compound; space group; case; theory; result
C3MoSi2; No. 156; -; PET-MAD-S 1.6 (machine-learned potential); E_form -0.03 eV atom⁻¹
zirconium titanium hydride (ZrTiH2); No. 47; manganese replacing titanium, site fraction 1/8; PBEsol; "electronic density of states near the Fermi level (within about 0.4 eV) 0.593 states/eV per atom; spin polarization around the Fermi energy -2.22 %; total spin magnetic moment of the cell 3.137 μB; highest spin moment of any atom 2.423 μB"
InSb2S4Cl; C2/m; sheet, 1 layer; r2SCAN+D3(BJ); electron affinity χ 4.35 eV
SSeTe2W2; No. 156; bismuth replacing tellurium (site 2 of 2), site fraction 1/8; r2SCAN+rVV10; ΔE_sub 1.46 eV